crystal	system	functional	remark	minimum energy thermochemically required for the reaction at 0 K [eV]
gas-phase ion-pair formation e⁻ + TaCl3(OiPr)2 → TaCl3(OiPr)⁻ + OiPr⁺ (rearranged) + e⁻	-	r2SCAN-D4//ωB97X-D3(BJ)	not checked against measurements	8.59
gas-phase dissociative ionization e⁻ + InCl3(NHMe2) → InCl2(NHMe2)⁺ + Cl + 2 e⁻	-	CCSD(T)//ωB97X-D3(BJ)	not checked against measurements	10.84
gas-phase dissociative electron attachment e⁻ + SiCl3(hfac) → SiCl2(hfac)⁻ + Cl	hfac: hexafluoroacetylacetonato	r2SCAN-D4//ωB97X-D3(BJ)	not checked against measurements	0.18
gas-phase dissociative electron attachment e⁻ + Co(CO)(NO)(CNMe) → Co(CO)(CNMe) + NO⁻	CNMe: methyl isocyanide	CCSD(T)//ωB97X-D3(BJ)	not checked against measurements; some of this molecule's thresholds have a large triples correction	1.69
gas-phase dissociative electron attachment e⁻ + ZnHPh → ZnPh + H⁻	-	CCSD(T)//ωB97X-D3(BJ)	not checked against measurements	2.68
gas-phase dissociative ionization e⁻ + AlMe(acac) → AlMe⁺ + acac + 2 e⁻	acac: acetylacetonato	CCSD(T)//ωB97X-D3(BJ)	not checked against measurements	11.86
gas-phase dissociative electron attachment e⁻ + Pd(NH2)(hfac) → Pd(NH2)⁻ + hfac	hfac: hexafluoroacetylacetonato	r2SCAN-D4//ωB97X-D3(BJ)	not checked against measurements	2.23
the gas-phase dissociative ionization e⁻ + TeMe(NEt2) → Te(NEt2) + CH3⁺ + 2 e⁻	-	r2SCAN-D4//ωB97X-D3(BJ)	not checked against measurements	11.95
the gas-phase ion-pair formation e⁻ + ScH(tBu)2 → ScH(tBu)⁺ + tBu⁻ + e⁻	-	r2SCAN-D4//ωB97X-D3(BJ)	not checked against measurements	8.21
dissociative ionization of gaseous Mn(CO)4 to Mn(CO)3⁺ + CO + 2e⁻ by electron impact	-	CCSD(T)//ωB97X-D3(BJ)	not checked against measurements; a large triples correction; a ground state's spin is unsure	8.02
gas-phase dissociative ionization e⁻ + Ti(OtBu)4 → Ti(OtBu)3 + OtBu⁺ (rearranged) + 2 e⁻	-	B2GP-PLYP-D3(BJ)//ωB97X-D3(BJ)	not checked against measurements	10.27
gas-phase electron–GaCl2(NC4H8) collision process yielding the GaCl(NC4H8)⁺ fragment ion, a neutral Cl atom and 2 free electrons	ligand: pyrrolidino	CCSD(T)//ωB97X-D3(BJ)	not checked against measurements	11.43